DFT results

Q: What does r2SCAN+rVV10 give for the reaction MoF6 → MoF4* + F* + F* at a full inhibitor layer of ethanol (bound by EtOH → C2H5O* + ½ H2; 5.9 per nm²), less one molecule per cell, on bare Mo(110) surface (1.54 nm² cell) (remark: the inhibitors move aside, over an unknown barrier; the reference layer relaxed to a lower form)?
A: The r$_{TS}$(Mo–F), shortest of 3 reacting contacts is 2.05 Å, the longest reacting Mo–F bond distance in the transition-state structure, of 3 is 2.63 Å and the Mo–Mo distance at the reaction center in the transition-state structure is 2.69 Å.